Simulation summary

When S2Ti [#205] is calculated with HSE06+D3(BJ) (remark: doubtful: it includes the strain energy of another functional's geometry), the energy relative to the octahedral (1T) structure is 326.3 meV/atom.
When Te2Ti [#194] is calculated with PET-OMat-S (machine-learned potential) (remark: doubtful: it includes the strain energy of another functional's geometry), the energy relative to the octahedral (1T) structure is 112.4 meV/atom.
We ran TPSS on SiTe2 [#194] (remark: doubtful: it includes the strain energy of another functional's geometry) and found that its energy relative to the octahedral (1T) structure is 201.4 meV/atom.
We ran LDA on PtTe2 [#62] (remark: doubtful: it includes the strain energy of another functional's geometry) and found that its energy relative to the octahedral (1T) structure is 58.39 meV/atom.